Simulation summary

compound	symmetry	theory	result
tetragonal Pd6Mn2B	#123	r2SCAN meta-GGA	closest Pd–B contact distance 2.01 Å; closest Mn–Pd contact distance 2.73 Å
tetragonal Zn2Ru4ZrGe	#123	r2SCAN meta-GGA	closest Ru–Ge contact distance 2.58 Å; closest Ru–Zn contact distance 2.58 Å; closest Zr–Ru contact distance 2.73 Å
rhombohedral SnZr2N	#166	r2SCAN meta-GGA	closest Zr–N contact distance 2.28 Å; closest Zr–Sn contact distance 3.10 Å
orthorhombic AlZnY3	#63	r2SCAN meta-GGA	closest Y–Al contact distance 3.10 Å; closest Y–Zn contact distance 3.11 Å
PtCu2Zn3	P-3m1	r2SCAN meta-GGA	closest Cu–Zn contact distance 2.51 Å; closest Pt–Zn contact distance 2.58 Å
BaCrF4	I4/mcm	r²SCAN+U	closest Cr–F contact distance 1.96 Å; closest Ba–F contact distance 2.66 Å
monoclinic RuHgBr2F4	#12	r²SCAN+rVV10	closest Ru–F contact distance 1.91 Å; closest Ru–Br contact distance 2.48 Å; closest Hg–Br contact distance 2.49 Å
orthorhombic Np3Se5	#62	r2SCAN meta-GGA	closest Np–Se contact distance 2.81 Å
rhombohedral DyKSe2	#166	r²SCAN+rVV10	closest Dy–Se contact distance 2.87 Å; closest K–Se contact distance 3.27 Å
orthorhombic Ni5Zr	#65	r2SCAN meta-GGA	nearest-neighbour spacing d(Ni–Ni) 2.43 Å; closest Zr–Ni contact distance 2.59 Å
RhPd3Pt4	I4/mmm	r2SCAN meta-GGA	closest Pd–Pt contact distance 2.75 Å; closest Rh–Pt contact distance 2.75 Å; nearest-neighbour spacing d(Pd–Pd) 2.76 Å
tetragonal Sn2Cu2La	#129	r2SCAN meta-GGA	closest Cu–Sn contact distance 2.55 Å; closest La–Cu contact distance 3.38 Å